Calculated properties

[r2SCAN+U] Na3Li5Fe4O12 [P1]: V/N = 10 Å3/atom
[PBE] Li5Cu2O4(O2)4 [P2/m]: ρ = 2.93 g/cm3, energy above the convex hull of competing phases = 61 meV atom⁻¹, E_coh = 3.64 eV/atom, DOS at EF = 0.20 per eV per atom
[r2SCAN+rVV10] KFe3CuAs4 [P2]: V/N = 23 Å3/atom
[PBEsol+DMFT at 600 K, paramagnetic] BeCoO3 [R3m], double counting: following, kelvin: 600: energy gap from paramagnetic DMFT = 0.0 eV, m*/m_DFT from DMFT = 1.5, DMFT Sommerfeld coefficient Cel/T per formula unit = 19.8 mJ/(mol K²), largest long-lived local moment along one axis in paramagnetic DMFT = 0.5 Bohr magnetons, largest instantaneous local magnetic moment along one axis from DMFT = 1.48 Bohr magnetons
[r2SCAN] MnFeNiAs [Cmcm, orthorhombic] (remark: the magnetic order is undecided): magnetization M = 0.9 μB/atom
[r2SCAN] Lu2ScHf6 [C2/m, monoclinic]: formation energy from the elements = 0.0 eV/atom
[r2SCAN] Y12Ni6In [Im-3, cubic]: V/N = 24 Å3/atom
[DD-RSH-CAM with spin-orbit coupling] Ca2PbCl6 [R-3m, rhombohedral]: calculated bandgap energy = 5.2 eV
[r2SCAN+rVV10] FeScBr [P4/nmm, tetragonal]: ρ = 4.91 g/cm3, E_coh = 4.25 eV/atom, DOS at EF = 0.432 per eV per atom
[HSE06] K2LaBiTe4 [P2/m, monoclinic]: calculated smallest direct band-gap energy Eg,dir = 2.20 eV, ρ = 5.08 g/cm3, energy above the convex hull of competing phases = 8 meV atom⁻¹
[an optimally tuned hybrid with spin-orbit coupling] Rb3SbS3 [P213, cubic]: calculated bandgap energy = 4.6 eV
[r2SCAN] Pb2ReTcO6 [Fm-3m]: highest magnetic moment on any atom = 1.44 Bohr magnetons, saturation magnetisation μ_0M_s = 0.00 T
[r2SCAN] Sr2HfTiO6 [P21/c]: V/N = 13 Å3/atom
[r2SCAN+rVV10] CoICl [Cc, monoclinic]: magnetization M = 0.0 μB/atom
[r2SCAN] Ca2MgMn2As2O2 [I4/mmm, tetragonal]: formation energy from the elements = -1.8 eV/atom
[PBE] CuCrO4 [Cmcm]: calculated bandgap energy = 0.6 eV
[PBE] CoWO2F4 [C2, monoclinic]: ρ = 4.65 g/cm3, energy above the convex hull of competing phases = -14 meV atom⁻¹, E_coh = 5.23 eV/atom
[PBE] NiO [Fm-3m]: ρ = 6.73 g/cm3, E_coh = 4.57 eV/atom; vs experiment: density = 6.67 g/cm³ (bunsenite), cohesive energy = 4.7237 eV per atom (cubic, 0 K)
[r2SCAN] Ta6Ni7Ir2Pt5 [Cm, monoclinic]: formation energy from the elements = -0.6 eV/atom
[r2SCAN] Ca3Ga2P4 [Pnnm, orthorhombic]: calculated smallest direct band-gap energy Eg,dir = 0.95 eV
[r2SCAN] MnFe2O6 [P312, trigonal]: formation energy from the elements = -1.6 eV/atom
[PBE] ErRhTe [F-43m, cubic]: V/N = 23 Å3/atom
[r2SCAN fit to orders, Monte Carlo] K2HgPdF6 [Fm-3m, cubic], transition: Néel: T_N (fit to magnetic configurations) = 64 K
[r2SCAN] NaAgAl2S4 [I-4]: formation energy from the elements = -1.2 eV/atom